Formula & System & Functional & Remark & Result \\
\hline
Pca2_1 HfO2 (011) slab in vacuum (8 cation layers) & polar axis [001], 37 Å² surface cell with 1 × (N substituted for O on the P+ surface, H⁺ adsorbed on the P− surface) & r²SCAN+rVV10 & not checked against measurements & mean cation–O bond length for 2-coordinate O on the negatively polarized surface 2.05 Å; mean net atomic charge from Bader analysis for oxygen bonded to 2 cations on the face at the negative end of the polarisation -1.31 e; mean cation–O bond length for 3-coordinate O on the negatively polarized surface 2.11 Å; mean net atomic charge from Bader analysis for oxygen bonded to 3 cations on the face at the negative end of the polarisation -1.31 e; mean bond length ⟨d⟩ between OH and its 2 cation neighbours on the face with negative bound charge 2.19 Å; ⟨q_Bader⟩ for OH coordinated by 2 cations on the negative polar face -0.71 e \\
a free-standing (100) film of 6 cation layers cut from monoclinic (P21/c) ZrO2 & with 1 × (O replaced by NH) on each face per 28 Å² cell & r²SCAN+rVV10 & not checked against measurements & average bond length of 2-fold coordinated surface O 2.00 Å; mean net Bader charge of surface O coordinated to 2 metal atoms -1.24 e; average bond length of 4-fold coordinated surface O 2.24 Å; mean net Bader charge of surface O coordinated to 4 metal atoms -1.39 e; avg. M–OH bond length (surface OH, bound to 2 cations) 2.17 Å; Bader group charge averaged over surface OH species with 2-fold cation coordination -0.70 e \\
vacuum-separated Hf0.5Zr0.5O2 (001) slab containing 6 cation planes and constructed from the tetragonal structure (space group P42/nmc) & indices based on a 3.6 × 3.6 × 5.2 Å unit cell, layered Hf/Zr ordering, bare surfaces & r²SCAN+rVV10 & not checked against measurements & average bond length of 2-fold coordinated surface O 2.02 Å; mean net Bader charge of surface O coordinated to 2 metal atoms -1.27 e; average bond length of 4-fold coordinated surface O 2.25 Å; mean net Bader charge of surface O coordinated to 4 metal atoms -1.33 e \\